| Formula | Symmetry | System | Theory | Remark | Result | experiment |
|---|---|---|---|---|---|---|
| Al2BaO6Zr | P-1 | - | HSE06 hybrid DFT | - | computed band gap 6.56 eV | - |
| Al2Te2Se | Cmc21 | carriers: electrons | HSE06 hybrid DFT | - | electron mass in HSE06, in the lightest direction 0.19 mₑ; electron mass in HSE06, in the heaviest direction 1.34 mₑ; assured density-of-states mass of the electrons in HSE06 0.64 mₑ; complexity factor of the electrons in HSE06 2.5; assured complexity factor of the electrons in HSE06 2.3; least vertical distance from the electrons' band to the next, near its edge, in HSE06 0.00 eV | - |
| (10-11) ordered Hf0.5Zr0.5N surface | P63/mmc | - | r2SCAN meta-GGA | - | work function 3.14 eV | - |
| L12 MgPt3 | - | compare: mixture | DFT-LDA | - | computed band gap in LDA 0.00 eV | - |
| GaAl5O9 | P-3 | - | r2SCAN meta-GGA | - | formation energy -3.10 eV per atom | - |
| (110) CuN2O6 surface | P41212 | - | r²SCAN+U+rVV10 | - | surface energy 0.12 J/m² | - |
| Ni2PtAl3 | P-3m1 | - | r2SCAN meta-GGA | - | density 8.58 g/cm³; energy above competing phases 33 meV/atom; cohesive energy 5.08 eV/atom; states at Fermi level 0.40 per eV per atom | - |
| HgS5SiZn2 | P1 | - | HSE06 hybrid DFT | - | computed least direct gap 3.10 eV | - |
| (111) RhSbZn surface | F-43m | - | r²SCAN+rVV10 | - | surface energy 1.10 J/m² | - |
| AgCu4Dy | F-43m | - | r2SCAN meta-GGA | - | formation energy -0.25 eV per atom | - |
| (103) NdNi2Si2 surface | I4/mmm | - | RPBE | - | adsorption energy of H by RPBE -0.32 eV; adsorption energy of N by RPBE -0.57 eV; adsorption energy of H less that of N by RPBE 0.25 eV | - |
| RuSi | I4/mmm | - | r2SCAN meta-GGA | - | formation energy -0.48 eV per atom | RuSi (phase not stated): formation enthalpy = -84.5 kJ/mol, or -0.438 eV/atom (298 K) |
| GeSr4Te2 | Pbam | neutral missing Te atom (v_Te) | r²SCAN+rVV10 | - | change of the net moment by a vacancy 0.00 μB | - |
| Ge3PSi4Zr4 | Amm2 | - | r2SCAN meta-GGA | - | formation energy -0.64 eV per atom | - |
| (100) MgS3Sn2 surface | Pnma | - | r2SCAN meta-GGA | - | surface energy 0.23 J/m² | - |
| Be7CuZn4 | R3m | - | r2SCAN meta-GGA | - | volume 10.1 Å³ per atom | - |
| SrLaCuSe3 | Pnma | - | r2SCAN meta-GGA | - | density 5.77 g/cm³; energy above competing phases -14 meV/atom; cohesive energy 4.70 eV/atom | - |
| AlMnN2 | I-42d | - | r²SCANh | - | volume 11.0 Å³ per atom | - |
| Ti9W9Re8Tc6 | Fm-3m | (110) surface | DFT (PBEsol) | - | surface energy 3.24 J/m² | - |
| Ir3KSi3Th | P4/nmm | - | r²SCAN+rVV10 | - | shear modulus 25 GPa; Young's modulus 61 GPa | - |
| HgBeTe2 | P-4m2 | interstitial H | r²SCAN+rVV10, against HSE06's band edges | - | defect's donor level, below the conduction-band bottom 0.66 eV; defect's acceptor level, above the valence-band top 0.55 eV; defect's deepest level, from the nearer band edge 0.55 eV; formation energy of interstitial H⁺ at the valence-band top 1.40 eV | - |
| (310) Ag2SbSm5 surface | I4/mcm | - | r²SCAN+rVV10 | - | work function 3.23 eV | - |
| Mg2Hf3Zr2O12 | P-1 | - | r2SCAN meta-GGA | without LO-TO splitting | highest zone-center phonon frequency 762 cm⁻¹ | - |
| Ac2FLa6NO10 | Pm | - | r2SCAN meta-GGA | - | bulk modulus 104 GPa | - |
| (130) NdO3Rh surface | Cmcm | - | r2SCAN meta-GGA | 4f levels left out | semilocal ionisation energy 3.12 eV; semilocal electron affinity 2.07 eV | - |
| (131) B3Mo3Ni surface | Cmcm | non-spin-polarized | r2SCAN meta-GGA | - | surface energy 3.24 J/m² | - |
| (0001) Ca2P2Sr surface | P-3m1 | - | r2SCAN meta-GGA | - | surface energy 0.56 J/m² | - |
| ZnTa2O6 | P42/mnm | - | DD-r²SCANH with spin-orbit coupling | - | excess of the least direct gap over the band gap by DD-r2SCANH 0.00 eV | - |
| VAsO4 | P213 | - | r2SCAN meta-GGA | - | net magnetic moment 0.00 μB per atom | - |
| (010) Ir2Ni4O16PdPt surface | Cmm2 | slab: large | RPBE | - | adsorption energy of OH by RPBE 1.47 eV; adsorption energy of OOH by RPBE 4.37 eV; adsorption energy of OH less that of OOH by RPBE -2.9 eV | - |
| Al6B28Mn7 | P6/m | - | r2SCAN meta-GGA | - | largest atomic moment 3.47 μB; magnetisation 0.00 T; size of the spin polarisation at Fermi level 0.00 %; lead of parallel spins over the best other order -24 meV per magnetic atom | - |
| (0001) Ba2Cs2O4Sr surface | R3m | - | band alignment in G0W0 (on r²SCAN's bands) | - | ionisation energy by G0W0 2.64 eV; electron affinity by G0W0 at the most stable face -0.35 eV | - |